GGA-PBE run on Ca6MnN5 in P63/mcm, no. 193, Ca_i× center, 24-atom cell finished: net spin magnetic moment per cell = 6 μB, maximum site-projected spin moment = 2.167 μB
PBE+U run on BaSrTi2O6 in P4mm, no. 99, V_O× center (site 4 of 4), 30-atom cell finished: net spin magnetic moment per cell = 2 μB, maximum site-projected spin moment = 0.430 μB
GGA-PBE run on Y2ScInN4 in I-4m2, no. 119, Si_N center (next to 1 In, 2 Sc and 3 Y), 1 in 16 (remark: doubtful: the moment doesn't fit the electron count, so bands are partly filled on this k-mesh) finished: net spin magnetic moment per cell = 0.537 μB, maximum site-projected spin moment = 0.089 μB
GGA-PBEsol run on SnHfO4 in Cmmm, no. 65, V_Hf× center, 24-atom cell finished: net spin magnetic moment per cell = 3.937 μB, maximum site-projected spin moment = 0.595 μB
GGA-PBEsol run on GaAlO3 in R32, no. 155, Pb_Ga center, 1 in 8 finished: net spin magnetic moment per cell = 0.924 μB, maximum site-projected spin moment = 0.247 μB
GGA-PBEsol run on CdZn5O6 in R3, no. 146, V_Zn× center (site 3 of 3), 24-atom cell (remark: doubtful: the moment doesn't fit the electron count, so bands are partly filled on this k-mesh) finished: net spin magnetic moment per cell = 1.201 μB, maximum site-projected spin moment = 0.266 μB
DFT-LDA run on In3GaAl2N6 in P3m1, neutral N vacancy (site 2 of 6), 36-atom cell (remark: doubtful) finished: net spin magnetic moment per cell = 0.123 μB, maximum site-projected spin moment = 0.030 μB
GGA-PBEsol run on ordered W0.5Mo0.5O3 in P4mm, no. 99, N_O center (next to 1 W), 8.33% N finished: net spin magnetic moment per cell = 1.075 μB, maximum site-projected spin moment = 0.620 μB
PBE+D3 run on RbLaAu4O8 in I-4, no. 82, Au_i× center, 28-atom cell (remark: doubtful: the moment doesn't fit the electron count, so bands are partly filled on this k-mesh) finished: net spin magnetic moment per cell = 0.778 μB, maximum site-projected spin moment = 0.111 μB
PBEsol0 run on CdI2-type SnSe2, In_Sn center, 1 in 9 (remark: doubtful) finished: net spin magnetic moment per cell = 1 μB
r2SCAN meta-GGA run on MoS2, Mo_S× center in a sheet, 36-atom cell finished: net spin magnetic moment per cell = 2 μB, maximum site-projected spin moment = 2.015 μB
GGA-PBE run on GaAlAs2 in P3m1, Sn substituting for Ga (site 3 of 3), 1 in 9 (remark: doubtful) finished: net spin magnetic moment per cell = 0.375 μB, maximum site-projected spin moment = 0.053 μB
GGA-PBE run on Mg2GeSiN4 in Pc, neutral Mg vacancy (site 2 of 2), 32-atom cell finished: net spin magnetic moment per cell = 2 μB, maximum site-projected spin moment = 0.300 μB
GGA-PBE run on BaSi6N8 in Imm2, C substituting for N (site 1 of 3), 12.5% C finished: net spin magnetic moment per cell = 1 μB, maximum site-projected spin moment = 0.215 μB
HSEsol run on ordered AlP0.375As0.625 in Cm, no. 8, V_As× center (site 1 of 5), 32-atom cell (remark: doubtful) finished: net spin magnetic moment per cell = 0.500 μB, maximum site-projected spin moment = 0.050 μB
GGA-PBEsol run on HfZrTi2O8 in Cm, neutral Ti vacancy (site 1 of 2), 36-atom cell finished: net spin magnetic moment per cell = 4 μB, maximum site-projected spin moment = 0.864 μB